Calculated properties

crystal, system, method, remark, result
CH2C(C)CC(CH)CH2 adsorbed on Ru(10-15), -, r2SCAN+rVV10//rev-vdW-DF2, the same calculation in rev-vdW-DF2 missed its lab check, formation energy ΔE_f with respect to gaseous CH₄ and H₂ 6.67 eV
Ni(dmap) adsorbed on Al/Ni-terminated NiAl(110), dmap: 1-dimethylamino-2-propoxide, rev-vdW-DF2, this method missed its lab check, "E_form (ref. Ni(s), CH₄(g), H₂O(g), NH₃(g), H₂(g)) 3.44 eV"